Crystal & Case & Method & Mean bond distance of the stretching bonds [Å] \\
\hline
α-cristobalite SiO₂(101) surface with 4.9 single silanol groups per nm² & band of the O-H stretch of hydrogen-bonded OH bonded to Si (one mode per cell) at the reacting site before the step O-MoOCl3* + H2O → O-MoOCl2(OH)* + HCl (earlier: MoOCl4 binds at O-H and loses Cl as HCl), in-plane cell area of 1.6 nm² & DFT-PBEsol & 0.985 \\